Computed values

amorphous SnO2 by r2SCAN (remark: a learned potential made the glass; not checked against measurements) → share of O atoms with coordination number 2 14 %, share of O atoms with coordination number 3 83 %, share of O atoms with coordination number 4 3 %
amorphous In_5Ti_1O_x by r2SCAN (remark: a learned potential made the glass; not checked against measurements) → share of O atoms with coordination number 2 1 %, share of O atoms with coordination number 3 45 %, share of O atoms with coordination number 4 54 %, share of O atoms with coordination number 5 0 %
amorphous indium-gallium-zinc oxide with a cation ratio of In:Ga:Zn = 3:1:1 by r2SCAN (remark: a learned potential made the glass) → share of O atoms with coordination number 2 0 %, share of O atoms with coordination number 3 41 %, share of O atoms with coordination number 4 58 %, share of O atoms with coordination number 5 1 %